DFT results

formula  case  functional  remark  result
the second transition state in the aqueous cleavage of the Si-H bond of SiH2(OH)-H by OH⁻  3 further explicit waters, etchant at 1 mol/L, associative path; at this point: Si-H breaks  B3LYP-D4/C-PCM  -  length of the Si–H bond to the leaving group 2.305 Å; imaginary frequency (absolute value) 319 cm⁻¹
gas-phase SiHCl<sub>3</sub> oxidative addition at (TMM)Ru(CO)<sub>2</sub> forming (TMM)RuH(SiCl<sub>3</sub>)(CO)<sub>2</sub>  tmm: trimethylenemethane  ωB97X-D3(BJ)  a species has a lower, rearranged form; the bond is only partly broken in the product  silicon–hydrogen distance across the broken bond in the product 1.79 Å; Mayer bond order of the broken Si-H bond in the product 0.40; interatomic distance R(Ru-Si) of the newly created bond in the product 2.35 Å; Mayer bond index for the Ru-Si bond formed in the product 0.76; interatomic distance R(Ru-H) of the newly created bond in the product 1.63 Å; Mayer bond index for the Ru-H bond formed in the product 0.52
first transition state in the aqueous cleavage of the Si-H bond of Si(OSiH3)2(SiH3)-H (a cluster model of silicon's native oxide) by HF with H3O⁺  3 further explicit waters, etchant at 1 mol/L, its parts already together, associative path; at this point: Si-F forms and 2 H transfers  B3LYP-D4/C-PCM  -  length of the Si–H bond to the leaving group 1.479 Å; imaginary frequency (absolute value) 153 cm⁻¹; forming Si–F bond distance 2.098 Å; entering group–reaction centre–leaving group angle 81 deg
vapor-phase conversion of SiH<sub>3</sub>OCH<sub>3</sub> and AlH<sub>3</sub> into SiH<sub>4</sub> and AlH<sub>2</sub>(CH<sub>3</sub>O) by exchange of ligands  -  ωB97X-D3(BJ)  -  length of the newly formed Si–H bond in the first product 1.48 Å; Mayer bond order of the new Si-H bond in the first product 0.96; Hirshfeld stockholder charge on the first product's silicon atom 0.29 e; Al–O internuclear separation for the new bond in the second-listed product 1.69 Å; Mayer bond order between the newly bonded Al and O atoms in the second product 1.17; Al Hirshfeld charge (product 2) 0.56 e